sodium strontium neptunium oxide (Na₂Sr₃NpO₆) (space group C2/m, no. 12) was studied in r2SCAN+U, where its mean Na Bader volume equals 8.7 Å3, its mean Sr Bader volume equals 16.7 Å3, its mean Np Bader volume equals 17.1 Å3 and its mean O Bader volume equals 17.1 Å3.
Within r2SCAN, cesium potassium zinc fluoride (Cs₂KZn₂F₇) (space group I4/mmm, no. 139) is found to have a cell volume per atom of 16.4 Å^3/atom.
Within r2SCAN, intermetallic Ti₂CuGa₃ (space group Fmmm, no. 69) is found to have an interband ε2 averaged over 800–2500 nm of 32.
intermetallic MnCuAuGa (space group F4̄3m, no. 216) was studied in r2SCAN, where its net spin moment equals 1.02 Bohr magnetons per atom.
intermetallic MgRh₂ (space group P6₃/mmc, no. 194) was studied in r2SCAN, where its spectral position of the reflectivity minimum equals 530 nm and its reflectance at the dip equals 57 %.
Within r2SCAN, Y4Mg (space group R-3m) is found to have a hyperbolic bandwidth of 0.00 eV and an interband ε2 averaged over 800–2500 nm of 31.
Within r2SCAN shifted to the HSE06 gap + spin-orbit coupling, Rb2U3ZrO12 (space group R-3m) is found to have a long-wavelength index of refraction of 1.94, a clamped-ion dielectric permittivity ε(∞) of 3.75, a 589 nm refractive index of 2.00, a static electronic birefringence of 0.002, a birefringence Δn at 589 nm of 0.014 and an Abbe value of 21.
intermetallic Y₂Mg₃Cu₉ (space group C222, no. 21) was studied in r2SCAN, where its optical absorption per unit volume of a small spherical particle in water between 400 and 700 nm equals 21 μm²/μm³ and its optical absorption per unit volume of a small spherical particle in water between 700 and 1350 nm equals 3.3 μm²/μm³.